First-principles data

According to r²SCAN+rVV10, a Zr<sub>Ti</sub> center (3-fold site) in α-Ti<sub>3</sub>AlC<sub>2</sub> (1 of 24 replaced) has a substitution energy of 0.46 eV.

According to SevenNet-l3i5+D3(BJ) (machine-learned potential), an As<sub>Te</sub> center in ordered CdSe<sub>0.5</sub>Te<sub>0.5</sub> in P3m1 (1 of 9 replaced) has a substitution energy of 1.04 eV.

According to DFT (PBEsol), In substituting for Ge in rutile GeO2 in P42/mnm (1 in 8) has a substitution energy of 2.81 eV.

According to DFT (r2SCAN), an O<sub>N</sub> center in Li3N-type Na<sub>3</sub>N (1 of 8 replaced) (remark: doubtful: it includes the strain energy of another functional's geometry) has a substitution energy of -4.22 eV.

According to DFT-LDA, a P<sub>S</sub> center in ordered SnS<sub>1.5</sub>Te<sub>0.5</sub> in R-3m (1 of 12 replaced) has a substitution energy of 1.73 eV.

At the DFT-LDA level, an O<sub>N</sub> center (site 4 of 4) in alpha-Si<sub>3</sub>N<sub>4</sub> (1 of 16 replaced) shows a substitution energy of 1.10 eV.

At the DFT (PBEsol) level, a Mg<sub>Ga</sub> center in In<sub>2</sub>GaP<sub>3</sub> in I-4m2 (ε<sub>biaxial</sub> = -1%, strain plane (001) in the ordered-cell basis, doping level 1/5) shows a substitution energy of 0.48 eV.

At the DFT (r2SCAN) level, Al substituting for Mg in MgZnO2 in P4/mmm (1 in 8) (remark: doubtful) shows a substitution energy of 1.69 eV.

According to MACE-MPA-0 (machine-learned potential), an In<sub>Sn</sub> center in rutile SnO<sub>2</sub> (+3% biaxial strain in the (001) plane, 1/8 doping) has a substitution energy of 1.41 eV.

According to PBEsol+D3, a Zn<sub>In</sub> center in a sheet of ordered In<sub>0.5</sub>Ga<sub>0.5</sub>Se (1 of 8 replaced) (remark: doubtful: it includes the strain energy of another functional's geometry) has a substitution energy of 1.03 eV.

According to DFT (PBE), a Bi<sub>Sn</sub> center (site 1 of 2) in Li<sub>3</sub>Ag<sub>3</sub>Sn<sub>2</sub> in Pmm2 (1 of 8 replaced) has a substitution energy of 0.08 eV.

At the DFT (PBEsol) level, a Cd<sub>Al</sub> center (next to 2 As and 2 P) in Al<sub>3</sub>P<sub>2</sub>As in Imm2 (1 of 15 replaced) shows a substitution energy of 1.84 eV.